DFT results

* ZnTe (space group F-43m): r2SCAN+rVV10 electron DOS effective mass 0.12 mₑ, effective density of states for electrons at room temperature 1e+18 per cm³, energy separation to the next conduction band 2.78 eV, hole eff. mass 0.49 mₑ, density-of-states mass m_d* for holes 1.5 mₑ, effective density of states in the valence band at room temperature 4.7e+19 per cm³ [experiment: hole mass 0.65 m_e (zincblende, 300 K)]
* ordered Mg0.5Zn0.5Au (space group #123): r²SCAN (remark: metallic, and in good metals electrons carry most of the heat) Wiedemann–Franz electronic thermal conductivity at room temperature 91 W/m-K, K/μ 4.00, compressional wave velocity 3.47 km/s, shear sound velocity 1.50 km/s, Debye-averaged speed of sound 1.70 km/s, Debye temperature θ_D 199 K, κ_min 0.56 W/m-K
* EuSi7N10 (space group #7): r²SCAN magnetisation μ_0M 0.38 T
* AuHfF6 (space group #139): r²SCAN minimum hafnium–fluorine bond distance d_min 1.98 Å, minimum gold–fluorine bond distance d_min 2.08 Å
* Sr3Au3Al (space group #12): r²SCAN Au 5d electron count per atom (filled states) 9.8, mean energy of the filled gold 5d states measured from the Fermi level -4.85 eV, Al 3p electron count per atom (filled states) 2.7, mean energy of the filled aluminum 3p states measured from the Fermi level -2.65 eV
* La2Ni3RhGe4 (space group P-4m2): r²SCAN principal EFG component V_zz at the La site 2.26 ×10²¹ V/m², η_Q(La) 0.84, abs(C_Q) for La 11.3 MHz, highest La NQR frequency 2.24 MHz, principal EFG component V_zz at the Rh site -2.55 ×10²¹ V/m², η_Q(Rh) 0.00
* Mg2HfTiN4 (space group P2/m): r²SCAN second-order elastic constant C11 483 GPa, second-order elastic constant C12 102 GPa, second-order elastic constant C13 69.9 GPa, second-order elastic constant C22 479 GPa, second-order elastic constant C23 71.0 GPa, second-order elastic constant C33 411 GPa
* La4Ir2Sn3Ge2 (space group #12): r²SCAN La 5d electron count per atom (filled states) 2.2, mean energy of the filled lanthanum 5d states measured from the Fermi level -2.18 eV, La 4f electron count per atom (filled states) 0.2, mean energy of the filled lanthanum 4f states measured from the Fermi level -1.60 eV, Ir 5d electron count per atom (filled states) 8.0, mean energy of the filled iridium 5d states measured from the Fermi level -2.67 eV